Computed values

| crystal | case | functional | remark | energy change on moving the solute from a substitutional site in bulk WSi2 to the most stable segregation site [eV] |
|---|---|---|---|---|
| WSi2 (C11b) (211) twin boundary with Mg on Si sites | one solute atom per 0.85 nm² | r2SCAN | not checked against measurements | -1.20 |